Calculated properties

crystal  space group  functional  Debye temperature from elastic wave velocities [K]
KGaSnSeS3  P1, #1  DFT-LDA  199.5